We ran HSE06 on an O vacancy with added 2 H near the interface of amorphous SiO2 on amorphous InGaZnO4 (0.3 Å into the amorphous SiO2 from interface 1) (remark: one site in one model; the passivant doesn't stay bonded at the defect; its depth differs with its charge) and found that its total spin moment in charge state +4 is 0.00 Bohr magnetons.
We ran PBEsol on wurtzite-structure Al0.83Sc0.17N with 2.08% of its cation sites occupied by Gd (stress-free, Al39Sc8GdN48 SQS supercell, one configuration, monodomain) (remark: the same calculation in r2SCAN+rVV10 missed its lab check) and found that its piezoelectric strain constant d33 is 12.6 pm/V, its piezoelectric strain constant d31 is -4.9 pm/V, its piezoelectric strain constant d15 is -3.5 pm/V and its thin-film piezoelectric coefficient d33,f along c, substrate-clamped is 7.89 pm/V.